DFT results

At the r2SCAN with HSE06 band edges + a polaron self-interaction correction level, a B_P center in GaAl3P4 [No. 215] (atomically ordered alloy, each species in equilibrium with its pure elemental phase) (remark: not checked against measurements) shows a defect formation energy at mid-gap of 3.73 eV and a q minimizing the formation energy E_f(q) at EF = Eg/2 above the VBM of -1 e.
According to HSE06, Cu on Ga's site in Ga3AlP4 [P-43m] (an ordered alloy, with the pure elements as reservoirs) (remark: not checked against measurements) has a defect formation energy at mid-gap of 1.83 eV, a q minimizing the formation energy E_f(q) at EF = Eg/2 above the VBM of -2 e, a charge-state 0 formation energy (EF at the VB maximum) of 2.64 eV, a charge-state -1 formation energy (EF at the VB maximum) of 3.12 eV and a charge-state -2 formation energy (EF at the VB maximum) of 4.11 eV.